{"formula": "ZrZnSi", "sg": "Pnma", "case": "(112)-oriented surface", "xc": "r²SCAN", "surface energy [J/m2]": 1.6}
{"formula": "Cu3AsS4", "sg": "Pmn21", "xc": "r2SCANh", "magnetic moment [μB/atom]": 0.0}
{"formula": "Mg13Al2O16", "sg": "R-3m", "case": "(10-14)-oriented surface", "xc": "r²SCAN", "surface energy [J/m2]": 1.1}
{"formula": "Ge2TeO6", "sg": "P31m", "xc": "r2SCAN+D4", "volume [Å³/atom]": 11}
{"formula": "MgAuGa2", "sg": "P-3m1", "xc": "r²SCAN", "volume [Å³/atom]": 19}
{"formula": "TlErZnS3", "sg": "R-3m", "case": "(0001)-oriented surface", "xc": "r2SCAN+rVV10", "remark": "4f levels left out", "semilocal electron affinity [eV]": 2.45, "semilocal ionisation energy [eV]": 4.05}
{"formula": "ScMgNb2Al3", "sg": "P-6m2", "xc": "r²SCAN", "shear modulus [GPa]": 77, "Young's modulus [GPa]": 188}
{"formula": "Li2Ni2B", "sg": "P4/mbm", "xc": "PBEsol", "magnetic moment [μB/atom]": 0.0}
{"formula": "Ag2Al2Te3Se", "sg": "C2", "case": "(101)-oriented surface", "xc": "the study of adsorption in HSE06+D4 (starting from r2SCAN+rVV10's structures)", "remark": "at this coverage", "adsorption energy of H by HSE06+D4 [eV]": 0.28}
{"formula": "L12 FePd3", "sg": "Pm-3m", "xc": "r²SCAN", "volume [Å³/atom]": 14}
{"formula": "Sc6Nb3C8", "sg": "P-31m", "xc": "PBEsol", "density [g/cm³]": 5.03, "states at Fermi level [per eV per atom]": 0.35}
{"formula": "SrHgCd2GeS6", "sg": "Cc", "xc": "HSE06", "theoretical band gap [eV]": 2.8}
{"formula": "TcOs3", "sg": "P6_3/mmc", "xc": "r²SCAN", "theoretical band gap [eV]": 0.0}
{"formula": "Fe2NiSi3", "sg": "Cmmm", "case": "(131)-oriented surface", "xc": "r²SCAN", "surface energy [J/m2]": 1.2}
{"formula": "Ti7O6N3", "sg": "P-31m", "xc": "r²SCAN", "remark": "the magnetic order is undecided", "magnetic moment [μB/atom]": 0.0}
{"formula": "Sr2ThGe4O12", "sg": "P4/nbm", "xc": "r²SCAN", "volume [Å³/atom]": 15}
{"formula": "BaIn2O4", "sg": "P21/c", "xc": "HSE06", "formation energy [eV/atom]": -1.9}
{"formula": "CaCeHfPN5", "sg": "Fmmm", "xc": "r²SCAN", "shear modulus [GPa]": 113, "Young's modulus [GPa]": 281}
{"formula": "CsCa2Cu9As5", "sg": "P-6m2", "xc": "PBEsol", "formation energy [eV/atom]": -0.4}
{"formula": "SrCoAl4", "sg": "Cmcm", "xc": "r²SCAN", "shear modulus [GPa]": 52, "Young's modulus [GPa]": 125}
{"formula": "BeCo2O4", "sg": "Pnma", "xc": "HSE06", "theoretical band gap [eV]": 3.6}
{"formula": "Bi6TiF22", "sg": "P-1", "xc": "r²SCAN", "density [g/cm³]": 6.45, "energy above competing phases [meV/atom]": 40, "cohesive energy [eV/atom]": 4.06}
{"formula": "BeAs2O6", "sg": "C2", "xc": "HSE06", "theoretical least direct gap [eV]": 5.37, "theoretical band gap with spin-orbit coupling [eV]": 5.33, "density [g/cm³]": 3.78, "energy above competing phases [meV/atom]": -9}
{"formula": "CsTiReN4", "sg": "R-3m", "xc": "r2SCAN+rVV10", "shear modulus [GPa]": 25, "Young's modulus [GPa]": 64}
{"formula": "TiW2O5(PO4)2", "sg": "P2_1", "xc": "r2SCAN+U", "volume [Å³/atom]": 14}
{"formula": "Hf3Zr4TaC4N4", "sg": "P6_3/mmc", "case": "H interstitial defect (H_i)", "xc": "r²SCAN", "binding energy of one added H atom [eV]": -0.12, "volume that one added H atom takes up [Å³]": 2.7, "change of the cell's net moment with one H atom added [μB]": 0.00}
{"formula": "Ba6Mg11F34", "sg": "P-1", "xc": "r²SCAN", "magnetic moment [μB/atom]": 0.0}
{"formula": "spinel Hf3N4", "xc": "r²SCAN", "magnetic moment [μB/atom]": 0.0}
{"formula": "ZnHfTa2O8", "sg": "P-42_1m", "case": "(110)-oriented surface", "xc": "band alignment (HSE06, as a correction to r2SCAN)", "barrier for electrons from cubic SiC by HSE06 [eV]": 0.58, "barrier for holes from cubic SiC by HSE06 [eV]": 1.79, "limiting barrier from cubic SiC by HSE06 at the most stable face [eV]": 0.58}
{"formula": "SrI2", "sg": "P4_2/mnm", "xc": "r²SCAN", "hole self-trapping energy [eV]": 0.38, "depth of the self-trapped hole's level [eV]": 1.78}
{"formula": "Cs4HfIn4SiP8", "sg": "I222", "xc": "PBEsol", "density [g/cm³]": 4.61, "energy above competing phases [meV/atom]": 61}
{"formula": "Sr3HfTiGeO9", "sg": "P3m1", "xc": "r²SCAN", "magnetic moment [μB/atom]": 0.0}